HSE06 on r2SCAN geometries gives a Ga atom (bonded to 4 O; 2.70 Å from the defect) at interstitial H (charge -1; as a hydroxyl; nearest metals Ga at 2.3 Å, Zn at 2.5 Å, Ga at 2.7 Å, Ga at 2.8 Å and Zn at 3.0 Å) in InGaZnO4 (amorphous, low density, 4.75 g/cm³) (remark: such values missed their lab check; a learned potential made the glass; it may ionize in a larger cell; metals trap two of the electrons, and in HSE06 such forms are almost never as stable as charge +1; includes a lasting rearrangement of the glass) a C_Q(⁷¹Ga) of 19.5 MHz.